Relaxed structures from a DFT study of interstitial H at the perfect screw dislocation in InP (F-43m)

They can include metastable forms and reference structures, such as a clean host or a free molecule. Learned potentials proposed many of the starting structures, and made any amorphous part.

The defect in the dipole's cell (HIn288P288, charge +2), relaxed in r2SCAN:
577
Lattice="22.1075 -20.4519 2.0873 21.4886 20.4519 -2.0897 0 0 16.707" pbc="T T T"
In 31.321 10.647 -1.026
P 14.401 9.716 -0.795
P 28.896 9.851 -0.797
In 14.392 7.16 -0.703
P 26.49 6.436 -0.606
P 21.649 9.804 -0.572
In 16.807 10.586 -0.637
In 24.057 10.678 -0.616
P 16.807 13.143 -0.604
In 26.46 14.111 -0.642
P 19.251 6.373 -0.544
In 21.655 7.248 -0.524
P 24.051 13.237 -0.543
In 19.21 14.019 -0.512
In 19.277 3.822 -0.383
P 19.19 16.574 -0.347
In 21.587 17.46 -0.328
In 42.378 0.418 0.025
P 21.5 20.007 -0.026
In 6.024 0.499 0.104
P 26.75 -3.801 0.416
In 14.696 -3.075 0.414
P 5.919 3.038 0.417
In 37.428 3.753 0.445
In 29.167 -2.954 0.52
P 35.016 2.83 0.617
P 12.345 -4.046 0.737
In 8.327 3.849 0.68
In 12.284 -6.563 0.818
P 8.33 6.416 0.786
P 31.633 -7.219 0.863
In 32.557 7.233 0.915
P 10.751 9.775 1.021
P 32.551 9.791 1.026
In 10.748 7.209 1.134
P 9.837 -7.248 1.181
In 34.032 -6.379 1.236
P 33.992 -3.776 1.334
In 30.094 3.966 1.334
P 30.117 6.495 1.252
In 13.175 10.582 1.25
In 27.69 10.706 1.321
P 13.229 2.888 1.379
P 15.617 6.334 1.42
P 27.695 13.268 1.411
P 11.148 -0.613 1.52
In 18.024 7.199 1.528
In 25.276 7.286 1.488
P 18.021 9.757 1.466
P 25.278 9.842 1.461
In 20.427 10.63 1.519
In 15.585 13.995 1.469
P 4.944 -3.782 1.641
In 36.437 -3.036 1.636
In 7.342 -2.875 1.56
P 27.724 3.032 1.629
In 15.626 3.776 1.583
P 22.873 6.407 1.57
P 20.419 13.187 1.575
In 22.824 14.062 1.565
H 31.683 0.296 1.659
P 20.493 2.964 1.736
In 22.888 3.852 1.727
P 22.793 16.616 1.743
P 36.252 -0.488 1.977
In 13.456 0.38 2.003
In 27.695 0.485 1.967
P 18.197 -0.469 2.112
P 25.339 -0.418 2.062
In 20.586 0.42 2.062
In 38.699 0.385 2.088
In 2.388 0.457 2.08
P 7.238 -0.354 2.171
P 20.81 -17.486 2.405
In 23.211 -16.598 2.413
P 23.101 -3.836 2.394
In 18.279 -3.018 2.388
P 15.881 -3.894 2.527
In 25.5 -2.956 2.453
P 38.652 2.922 2.503
In 4.72 3.877 2.522
P 23.184 -14.044 2.568
In 18.333 -13.26 2.606
In 25.591 -13.176 2.647
In 20.736 -9.826 2.618
P 20.727 -7.266 2.563
In 23.132 -6.393 2.573
P 15.92 -14.137 2.709
P 18.327 -10.7 2.67
P 25.59 -10.614 2.676
P 28.003 -7.18 2.728
In 15.892 -6.45 2.668
P 30.459 -3.761 2.724
In 11.036 -3.018 2.696
In 27.998 -9.743 2.819
P 9.553 3.126 2.84
In 33.819 3.779 2.822
In 13.487 -9.856 2.885
P 13.487 -7.303 2.922
In 30.427 -6.346 2.913
P 33.785 6.342 2.947
In 9.484 0.59 3.086
In 31.331 10.672 3.153
P 35.287 -7.311 3.3
In 8.626 -6.329 3.314
P 11.984 6.345 3.272
P 31.36 3.171 3.396
In 11.988 3.773 3.394
In 28.899 7.303 3.381
P 14.384 9.758 3.385
P 28.906 9.858 3.388
P 8.662 -3.756 3.513
In 32.838 -3.061 3.535
In 31.187 0.681 3.545
In 14.394 7.194 3.476
In 16.799 10.601 3.539
In 26.458 14.1 3.529
P 19.242 6.355 3.633
P 26.494 6.443 3.572
P 21.646 9.794 3.605
In 24.053 10.669 3.562
P 16.792 13.161 3.571
P 24.05 13.226 3.632
P 37.683 -3.899 3.695
P 16.851 2.916 3.718
In 26.503 3.893 3.713
In 21.646 7.237 3.652
In 19.2 14.03 3.666
In 40.084 -3.02 3.835
In 3.704 -2.949 3.774
P 24.111 3.004 3.829
In 19.257 3.798 3.797
P 19.17 16.587 3.833
In 21.571 17.471 3.855
P 40.002 -0.47 4.11
P 28.961 -0.394 4.067
In 16.89 0.38 4.137
In 24.178 0.46 4.14
P 14.453 -0.489 4.249
P 3.536 -0.415 4.161
P 21.806 -0.444 4.159
In 35.283 0.4 4.226
In 42.395 0.419 4.16
In 5.908 0.458 4.244
P 21.466 20.018 4.162
P 24.427 -17.45 4.482
In 19.576 -16.649 4.514
P 19.496 -3.874 4.484
In 21.892 -2.991 4.464
In 19.518 -6.429 4.649
P 26.735 -3.789 4.592
In 14.631 -3.034 4.589
P 5.944 3.02 4.596
In 37.441 3.784 4.645
P 19.553 -14.092 4.68
P 26.803 -14.019 4.741
In 21.962 -13.213 4.661
P 21.955 -10.653 4.709
P 17.115 -7.302 4.74
P 24.357 -7.221 4.68
In 29.141 -2.928 4.697
In 14.717 -13.279 4.834
In 17.12 -9.858 4.773
In 24.365 -9.783 4.751
In 26.766 -6.353 4.784
P 32.989 -0.644 4.755
P 35.036 2.897 4.845
In 29.211 -13.171 4.928
P 14.714 -10.727 4.928
P 29.209 -10.614 4.923
P 12.191 -3.777 4.887
In 8.326 3.965 4.902
P 31.638 -7.254 5.044
In 12.23 -6.37 4.988
P 8.316 6.498 4.976
In 32.551 7.22 5.088
In 31.631 -9.816 5.157
P 10.753 9.788 5.202
P 32.547 9.781 5.196
In 10.755 7.224 5.309
P 9.831 -7.214 5.363
In 34.087 -6.578 5.405
P 30.126 6.44 5.44
P 34.152 -4.056 5.495
In 13.175 10.586 5.468
In 27.678 10.706 5.496
P 13.211 2.825 5.59
In 30.105 3.891 5.572
P 15.608 6.311 5.589
P 18.018 9.752 5.634
P 25.272 9.834 5.639
P 27.676 13.26 5.592
In 7.365 -2.922 5.711
P 22.868 6.405 5.746
In 18.016 7.191 5.702
In 25.272 7.278 5.668
In 20.426 10.629 5.691
P 20.423 13.188 5.744
In 15.585 13.985 5.664
In 22.83 14.068 5.736
P 4.952 -3.798 5.81
In 36.507 -3.08 5.811
P 27.711 3.038 5.81
In 15.61 3.746 5.769
P 20.494 2.963 5.908
In 22.891 3.853 5.901
P 22.807 16.624 5.909
In 9.459 0.553 6.041
P 18.193 -0.481 6.207
P 36.576 -0.538 6.178
P 25.399 -0.402 6.245
In 20.573 0.416 6.198
In 27.783 0.504 6.15
P 7.12 -0.415 6.296
In 38.91 0.401 6.268
In 2.371 0.456 6.292
In 13.35 0.343 6.436
In 18.264 -3.026 6.545
P 20.806 -17.489 6.575
In 23.206 -16.606 6.582
P 23.112 -3.829 6.582
In 25.51 -2.942 6.644
P 23.184 -14.05 6.741
P 20.732 -7.259 6.747
P 15.869 -3.91 6.658
P 38.69 2.926 6.677
In 4.715 3.876 6.673
In 18.34 -13.246 6.787
In 25.591 -13.178 6.825
In 20.74 -9.818 6.799
In 15.888 -6.464 6.826
In 23.138 -6.387 6.755
P 15.93 -14.113 6.902
P 18.332 -10.688 6.855
P 25.583 -10.62 6.851
P 27.988 -7.208 6.898
P 30.416 -3.81 6.87
In 13.481 -9.862 7.021
In 27.995 -9.77 6.991
P 13.475 -7.306 7.017
P 32.963 -0.633 6.999
P 9.542 2.987 6.968
In 33.744 3.787 7.035
In 30.404 -6.374 7.079
In 11.041 -3.128 7.128
P 33.77 6.35 7.132
In 31.321 10.647 7.329
P 11.97 6.337 7.444
In 8.605 -6.35 7.506
In 32.848 -3.153 7.464
In 11.939 3.772 7.546
In 28.888 7.308 7.537
P 35.28 -7.308 7.56
P 11.147 -0.613 7.61
P 31.345 2.987 7.603
P 14.401 9.714 7.559
P 28.895 9.855 7.556
P 8.612 -3.792 7.727
P 26.49 6.432 7.748
In 14.392 7.159 7.65
In 16.807 10.585 7.716
In 24.056 10.679 7.738
P 16.807 13.143 7.749
In 26.46 14.112 7.711
P 19.25 6.373 7.809
In 21.655 7.248 7.83
P 21.648 9.805 7.782
P 24.05 13.237 7.811
In 19.21 14.019 7.842
P 37.676 -3.912 7.919
In 3.72 -2.936 7.941
P 16.883 2.931 7.899
In 26.502 3.878 7.912
In 40.073 -3.026 8.032
P 24.103 3.002 8.007
In 19.277 3.822 7.971
P 19.19 16.574 8.006
In 21.588 17.461 8.026
In 35.174 0.348 8.146
P 3.623 -0.396 8.336
P 21.765 -0.437 8.328
P 28.92 -0.419 8.281
In 17.096 0.403 8.308
In 24.154 0.455 8.293
P 21.502 20.007 8.328
P 14.766 -0.535 8.399
P 40.001 -0.482 8.369
In 42.383 0.419 8.376
In 6.024 0.499 8.457
In 31.256 0.554 8.54
In 21.872 -2.984 8.636
P 24.419 -17.447 8.66
In 19.598 -16.632 8.694
P 19.473 -3.866 8.657
In 21.971 -13.209 8.836
In 19.505 -6.423 8.825
P 26.749 -3.803 8.771
In 14.696 -3.075 8.767
P 5.919 3.037 8.77
In 37.419 3.752 8.801
P 19.565 -14.081 8.856
P 26.806 -14.018 8.919
P 21.961 -10.652 8.885
In 24.368 -9.784 8.93
P 17.097 -7.291 8.92
P 24.36 -7.226 8.859
In 29.158 -2.929 8.874
In 14.7 -13.257 9.016
In 17.106 -9.851 8.952
In 26.769 -6.361 8.959
P 35.016 2.828 8.981
In 8.327 3.848 9.033
In 29.209 -13.149 9.138
P 14.689 -10.694 9.105
P 29.215 -10.593 9.112
P 12.345 -4.046 9.09
P 8.33 6.415 9.139
P 31.634 -7.223 9.22
In 12.284 -6.563 9.172
In 31.642 -9.794 9.34
In 32.554 7.236 9.271
P 10.751 9.773 9.376
P 32.551 9.795 9.381
P 9.837 -7.247 9.535
In 10.748 7.207 9.488
In 34.035 -6.388 9.593
P 30.116 6.497 9.602
In 13.176 10.578 9.606
P 34.003 -3.792 9.696
P 13.229 2.888 9.733
In 30.125 3.966 9.676
In 27.689 10.709 9.675
P 15.616 6.334 9.774
In 25.277 7.286 9.841
P 18.02 9.757 9.82
P 25.278 9.843 9.814
P 27.695 13.27 9.764
In 15.586 13.993 9.823
In 7.342 -2.875 9.913
P 11.148 -0.613 9.873
In 15.625 3.775 9.937
P 22.873 6.407 9.924
In 18.024 7.199 9.882
In 20.427 10.63 9.872
P 20.419 13.187 9.929
In 22.824 14.063 9.919
P 4.943 -3.781 9.994
In 36.443 -3.04 9.989
P 27.744 3.017 9.982
P 20.492 2.965 10.089
In 22.888 3.852 10.081
P 22.792 16.617 10.098
P 36.272 -0.492 10.323
In 27.705 0.456 10.333
P 25.335 -0.418 10.417
In 13.457 0.38 10.357
In 20.583 0.42 10.415
In 38.709 0.386 10.438
In 2.389 0.457 10.434
P 18.195 -0.469 10.465
P 7.237 -0.354 10.524
P 23.098 -3.838 10.747
In 18.278 -3.018 10.742
P 20.812 -17.486 10.758
In 23.212 -16.598 10.766
In 25.496 -2.955 10.805
P 23.184 -14.043 10.921
P 20.726 -7.267 10.916
In 23.131 -6.394 10.926
P 15.881 -3.894 10.881
P 38.657 2.923 10.853
In 4.721 3.878 10.875
In 18.332 -13.26 10.96
In 25.591 -13.176 11.001
P 18.327 -10.7 11.024
P 25.59 -10.614 11.029
In 20.735 -9.826 10.972
In 15.892 -6.449 11.021
In 11.036 -3.018 11.05
P 15.921 -14.137 11.064
P 28.004 -7.181 11.08
P 30.463 -3.76 11.067
In 13.487 -9.855 11.239
In 27.998 -9.742 11.172
P 9.553 3.126 11.194
In 33.791 3.779 11.175
P 13.488 -7.302 11.275
In 30.425 -6.337 11.265
P 33.786 6.344 11.3
In 9.484 0.59 11.44
In 31.282 0.592 11.485
In 31.33 10.675 11.505
P 11.985 6.344 11.626
P 35.29 -7.317 11.657
In 8.626 -6.328 11.667
P 31.356 3.125 11.736
In 11.988 3.773 11.748
In 28.9 7.306 11.729
P 14.384 9.757 11.74
P 28.906 9.86 11.74
In 14.394 7.193 11.83
P 8.662 -3.755 11.867
In 32.841 -3.039 11.875
P 26.495 6.442 11.922
In 16.799 10.601 11.893
In 24.053 10.669 11.915
P 16.792 13.161 11.926
In 26.458 14.1 11.883
In 26.511 3.888 12.048
P 19.242 6.355 11.987
In 21.647 7.237 12.005
P 21.646 9.794 11.958
P 24.05 13.226 11.985
In 19.2 14.03 12.021
P 37.686 -3.902 12.051
In 3.704 -2.949 12.128
P 16.851 2.916 12.072
In 40.085 -3.021 12.189
P 24.115 3.006 12.181
In 19.257 3.799 12.15
P 19.169 16.587 12.189
In 21.571 17.471 12.209
P 29.04 -0.358 12.412
P 40.006 -0.471 12.463
P 3.536 -0.415 12.515
P 21.802 -0.444 12.513
In 16.89 0.38 12.491
In 42.397 0.42 12.514
In 24.172 0.461 12.488
P 21.465 20.018 12.518
P 14.453 -0.488 12.603
In 35.282 0.384 12.559
In 5.907 0.458 12.598
P 24.428 -17.45 12.836
P 19.496 -3.874 12.838
In 21.892 -2.991 12.817
In 19.578 -16.648 12.867
P 26.74 -3.786 12.939
In 14.631 -3.034 12.943
P 5.944 3.02 12.949
P 19.555 -14.091 13.033
In 21.963 -13.212 13.015
P 24.359 -7.219 13.033
In 19.518 -6.429 13.002
In 29.135 -2.883 13.015
P 32.973 -0.62 13.023
In 37.444 3.785 12.992
P 26.803 -14.019 13.095
P 21.956 -10.652 13.062
In 17.12 -9.857 13.126
In 24.366 -9.781 13.104
P 17.115 -7.302 13.094
In 26.768 -6.348 13.134
In 14.716 -13.278 13.187
P 12.191 -3.776 13.24
P 35.044 2.89 13.18
In 29.211 -13.171 13.281
P 14.715 -10.726 13.282
P 29.209 -10.614 13.276
In 12.23 -6.369 13.341
In 8.326 3.965 13.255
P 8.316 6.498 13.33
P 31.637 -7.252 13.395
In 32.549 7.223 13.432
In 31.63 -9.814 13.51
P 32.547 9.784 13.549
P 10.753 9.789 13.555
P 9.831 -7.212 13.717
In 10.755 7.225 13.663
In 34.086 -6.577 13.757
P 34.15 -4.055 13.837
P 30.126 6.439 13.786
In 13.174 10.588 13.823
In 27.679 10.705 13.849
P 13.211 2.825 13.944
In 30.107 3.885 13.865
P 15.608 6.311 13.944
P 27.677 13.259 13.946
In 25.273 7.278 14.017
P 18.018 9.752 13.988
P 25.273 9.834 13.992
In 20.426 10.629 14.045
In 15.584 13.986 14.019
In 7.365 -2.922 14.064
In 15.61 3.746 14.123
P 22.869 6.406 14.1
In 18.016 7.191 14.056
P 20.424 13.188 14.098
In 22.831 14.067 14.09
P 4.952 -3.798 14.164
In 36.503 -3.085 14.164
P 27.714 3.044 14.157
P 20.494 2.964 14.261
In 22.891 3.853 14.25
P 22.807 16.624 14.263
In 27.778 0.504 14.444
In 9.459 0.553 14.394
P 36.578 -0.539 14.52
P 18.192 -0.481 14.561
P 7.12 -0.415 14.65
P 25.4 -0.402 14.591
In 20.572 0.417 14.553
In 38.913 0.401 14.62
In 2.37 0.456 14.647
In 13.35 0.343 14.79
P 20.808 -17.488 14.928
In 23.208 -16.605 14.936
P 23.114 -3.828 14.935
In 18.264 -3.025 14.9
P 15.869 -3.909 15.012
In 25.514 -2.942 14.989
P 38.692 2.926 15.027
In 4.715 3.877 15.027
P 23.185 -14.049 15.095
In 18.342 -13.245 15.14
P 20.733 -7.258 15.1
In 23.14 -6.386 15.107
In 25.591 -13.177 15.178
P 18.333 -10.687 15.209
P 25.584 -10.619 15.204
In 20.742 -9.817 15.152
P 27.988 -7.206 15.25
In 15.888 -6.463 15.18
P 30.407 -3.804 15.204
P 15.932 -14.112 15.254
In 27.996 -9.768 15.343
P 32.992 -0.639 15.268
P 9.542 2.988 15.322
In 13.481 -9.861 15.373
P 13.476 -7.305 15.371
In 30.403 -6.369 15.426
In 33.787 3.798 15.354
In 11.041 -3.128 15.482
P 33.771 6.356 15.479
In 32.833 -3.159 15.796
P 11.97 6.338 15.797
P 35.278 -7.305 15.913
In 8.605 -6.35 15.86
P 31.351 3.074 15.948
In 11.939 3.772 15.899
In 28.891 7.303 15.885
P 11.147 -0.612 15.964
P 8.612 -3.792 16.081
In 26.495 3.885 16.247
P 37.672 -3.91 16.274
In 3.72 -2.936 16.295
P 16.884 2.931 16.253
In 40.07 -3.026 16.387
P 24.102 3.003 16.358
In 35.193 0.357 16.485
In 31.144 0.611 16.486
P 28.88 -0.438 16.621
In 24.157 0.456 16.641
P 39.995 -0.482 16.726
P 3.623 -0.397 16.69
P 21.768 -0.437 16.681
In 17.096 0.403 16.662
P 14.767 -0.535 16.753
P 24.419 -17.447 17.014
In 19.6 -16.631 17.047
P 19.475 -3.865 17.01
In 21.875 -2.984 16.989
P 19.566 -14.08 17.209
In 21.972 -13.208 17.19
P 21.962 -10.652 17.239
P 24.362 -7.224 17.212
In 19.506 -6.422 17.178
P 26.807 -14.017 17.273
In 17.107 -9.849 17.305
In 24.369 -9.783 17.283
P 17.098 -7.29 17.273
In 26.77 -6.361 17.312
In 14.704 -13.253 17.366
In 29.209 -13.147 17.492
P 14.69 -10.692 17.458
P 29.215 -10.591 17.465
In 31.642 -9.791 17.692
